Simulation summary

DFT (r2SCAN) run on tetragonal InGe₂NbO₈ [I4̄m2] finished: shear modulus G = 83.4 GPa, elastic modulus (E) = 222 GPa, Poisson's coefficient ν = 0.33, D_calc = 5.82 g/cm³, incompressibility K = 212 GPa, A^U = 1.0
DFT (r2SCAN) run on Sc2GaTe [Cmcm] finished: Sc-3d N(EF) per eV per Sc atom = 1.12, Ga-4s N(EF) per eV per Ga atom = 0.016, Ga-4p N(EF) per eV per Ga atom = 0.26, Te-5s N(EF) per eV per Te atom = 0.004, Te-5p N(EF) per eV per Te atom = 0.076
DFT (r2SCAN) run on orthorhombic TaCoB₃ [Cmcm] finished: Ta-5d N(EF) per eV per Ta atom = 0.36, Co-3d N(EF) per eV per Co atom = 0.58, B-2p N(EF) per eV per B atom = 0.070
DFT (r2SCAN) run on monoclinic Sc₆Rh₂O [P2₁/c] finished: number of electrons in occupied 3d states per Sc atom = 1.8, centroid of the occupied Sc 3d PDOS (EF = 0) = -1.71 eV, number of electrons in occupied 4d states per Rh atom = 8.4, centroid of the occupied Rh 4d PDOS (EF = 0) = -2.82 eV, number of electrons in occupied 2p states per O atom = 5.0, centroid of the occupied O 2p PDOS (EF = 0) = -6.61 eV
DFT (r2SCAN) run on tetragonal Ti₃Mn₂Ru [P4/mmm] finished: formation energy from the elements = -0.37 eV/atom
DFT (r2SCAN) run on rhombohedral Ca₂Co₇ [R3̄m] finished: μ0M = 1.02 T, Fermi-level spin polarization = -44 %
DFT (r2SCAN) run on polarite (PdBi) finished: D_calc = 12.2 g/cm³; vs measured: PdBi (sobolevskite, P63/mmc): density 11.88 g/cm³ (X-ray density)
DFT (r2SCAN) run on rhombohedral CdAl₄P₄Se [R3m] finished: first-order pressure coefficient of the electronic gap = -30.3 meV/GPa, theoretical volumetric deformation potential of the energy gap = 2.47 eV, incompressibility K = 81.6 GPa
DFT (r2SCAN) run on Y2CoGe6 [Amm2] finished: number of electrons in occupied 4d states per Y atom = 2.2, centroid of the occupied Y 4d PDOS (EF = 0) = -2.63 eV, number of electrons in occupied 3d states per Co atom = 8.0, centroid of the occupied Co 3d PDOS (EF = 0) = -1.55 eV, number of electrons in occupied 4s states per Ge atom = 1.4, centroid of the occupied Ge 4s PDOS (EF = 0) = -8.54 eV
DFT (r2SCAN) run on triclinic Na₃Np₂NbN₆ [P1̄] finished: cell volume per atom = 13.8 Å³/atom
r2SCAN+rVV10 run on monoclinic ordered BeI₁.₅Cl₀.₅ [Cm] finished: electron DOS effective mass = 1.5 mₑ, Nc at room temperature = 4.5e+19 per cm³, ΔE to next CB = 0.18 eV, effective mass of a hole (m*h) = 2.6 mₑ, density-of-states mass md* for holes = 2.7 mₑ, effective valence band density of states (300 K) = 1.1e+20 per cm³
DFT (r2SCAN) run on monoclinic La₂Ni₃Si₂ [P2₁/c] finished: incompressibility = 96 GPa
hybrid DFT (HSE06) run on monoclinic Sn₂SiS₄ [Cm] finished: theoretical electronic band gap = 1.42 eV; vs measured: Sn2SiS4 (monoclinic, P21/c): band gap 2.0 eV
DFT (r2SCAN) run on orthorhombic Ag₂SiO₃ [P2₁2₁2₁] finished: r2SCAN-calculated gap in the absence of spin-orbit effects = 1.02 eV
DFT (r2SCAN) run on rhombohedral SrCa₂Mg₉ [R3̄m] finished: interband contribution to ε2 at 3 eV = 4.5, interband contribution to ε2 at 5 eV = 1.8
DFT (r2SCAN) run on CoRh4Zn2Sn [P4/mmm] finished: number of electrons in occupied 3d states per Co atom = 7.5, centroid of the occupied Co 3d PDOS (EF = 0) = -2.99 eV, number of electrons in occupied 4d states per Rh atom = 8.6, centroid of the occupied Rh 4d PDOS (EF = 0) = -2.50 eV, number of electrons in occupied 3d states per Zn atom = 10, centroid of the occupied Zn 3d PDOS (EF = 0) = -7.16 eV